When tetragonal intermetallic YHf2Co2 (space group I4/mmm) is calculated with r²SCAN, the nearest neighbours (Co–Co) is 2.20 Å, the nearest neighbours (Hf–Co) is 2.60 Å and the nearest neighbours (Y–Co) is 3.26 Å.
We ran r2SCAN+rVV10 on triclinic C11H20N2O3 (space group P1) and found that its nearest neighbours (H–N) is 1.06 Å, its nearest neighbours (C–H) is 1.09 Å, its nearest neighbours (C–O) is 1.22 Å and its nearest neighbours (C–N) is 1.35 Å.
When monoclinic BiBO3 (bismuth orthoborate) (space group P2/c) is calculated with r²SCAN, the nearest neighbours (B–O) is 1.36 Å and the nearest neighbours (Bi–O) is 2.28 Å.
We ran r2SCAN+rVV10 on Y2FeC (space group Immm) and found that its nearest neighbours (Fe–C) is 1.86 Å and its nearest neighbours (Y–C) is 2.44 Å.
When triclinic C12H11NO6 (space group P-1) is calculated with r2SCAN+rVV10, the nearest neighbours (C–H) is 1.08 Å, the nearest neighbours (C–O) is 1.21 Å, the nearest neighbours (O–N) is 1.23 Å and the nearest neighbours (C–C) is 1.35 Å.
When Cs3YbBr6 (space group P42/m) is calculated with r2SCAN+rVV10, the nearest neighbours (Yb–Br) is 2.75 Å and the nearest neighbours (Cs–Br) is 3.58 Å.
When monoclinic NH5FeBP2O9 (space group P2_1/c) is calculated with r2SCAN+U, the nearest neighbours (H–O) is 0.96 Å, the nearest neighbours (N–H) is 1.02 Å, the nearest neighbours (B–O) is 1.46 Å, the nearest neighbours (P–O) is 1.51 Å and the nearest neighbours (Fe–O) is 1.95 Å.
We ran r²SCAN on tetragonal intermetallic Nb2Pd9Bi (space group P4/mmm) and found that its nearest neighbours (Nb–Pd) is 2.68 Å, its nearest neighbours (Pd–Pd) is 2.75 Å and its nearest neighbours (Pd–Bi) is 2.81 Å.
We ran r²SCAN on Sc4In3 (space group R-3) and found that its nearest neighbours (Sc–In) is 2.99 Å and its nearest neighbours (Sc–Sc) is 3.10 Å.
We ran r²SCAN on monoclinic rubidium osmium vanadium oxide (RbOsV2O8) (space group C2/m) and found that its nearest neighbours (V–O) is 1.61 Å, its nearest neighbours (Os–O) is 1.91 Å and its nearest neighbours (Rb–O) is 2.99 Å.
We ran r²SCAN on orthorhombic intermetallic Y2Au4Zn5 (space group Fmmm) and found that its nearest neighbours (Au–Zn) is 2.59 Å, its nearest neighbours (Zn–Zn) is 2.62 Å and its nearest neighbours (Y–Au) is 3.03 Å.
When triclinic thallium calcium mercury fluoride (Tl2CaHgF6) (space group P-1) is calculated with r²SCAN, the nearest neighbours (Ca–F) is 2.24 Å, the nearest neighbours (Hg–F) is 2.27 Å and the nearest neighbours (Tl–F) is 2.78 Å.